First-principles data

At the AM05 level, ordered YTa0.5Nb0.5O4 (No. 71) shows a heat of formation of -3.20 eV per atom. At the DFT-r2SCAN level, CCr2NNb2 (No. 99) shows a heat of formation of -0.56 eV per atom. At the DFT (LDA) level, a free-standing 2D crystal of r-boron nitride (No. 160) (1-layer slab) shows a heat of formation of -1.54 eV per atom. At the DFT-PBEsol level, AgCuPdSn (No. 31) shows a heat of formation of -0.20 eV per atom. According to DFT (LDA), a sheet of 3R-TaS2 (R3m) (1 layer) has a heat of formation of -1.19 eV per atom. At the PET-OMAD-S (machine-learned potential) level, Cu3Au-type Ag3Au shows a heat of formation of -0.04 eV per atom. At the MACE-MPA-0+D3(BJ) (machine-learned potential) level, ordered Cd0.8Hg0.2Te (No. 44) shows a heat of formation of -0.30 eV per atom. According to DFT-PBE, ordered Al1.5In0.5O3 (No. 7) has a heat of formation of -2.54 eV per atom. In experiments on CdSiAs2 (I-42d), the formation enthalpy is -74.5 kJ/mol. At the DFT (LDA) level, cadmium silicon arsenide (CdSiAs2) (No. 160) (remark: doubtful: it includes the strain energy of another functional's geometry) shows a heat of formation of 0.10 eV per atom. At the DFT (LDA) level, Mo3Ni2 (C2/m) (remark: doubtful: it includes the strain energy of another functional's geometry) shows a heat of formation of -0.01 eV per atom. According to PBE+D3(BJ), a free-standing 2D crystal of ordered In2S1.5Te1.5 (No. 8) (1-layer slab) has a heat of formation of -0.35 eV per atom. At the MACE-MPA-0 (machine-learned potential) level, ZrV2N3 (P-3m1) shows a heat of formation of -1.21 eV per atom.